Calculated properties

- NaH in Fm-3m: r²SCAN a 4.782 Å [experiment: a = 4.88 Å (rock salt, X-ray diffraction)]
- Sn4Ge4SeS7 in #1: r2SCAN+rVV10 average nearest-neighbor distance around Se (CN = 3) 2.618 Å
- Pd3AuSb8 in R-3: mBEEF near-Fermi-level density of states (DOS, window half-width ≈ 0.4 eV) 0.345 states/eV per atom
- orthorhombic perovskite CaVO3(100) surface, 5.3 Å thin film: GGA-PBEsol surface formation energy 1.1 J/m²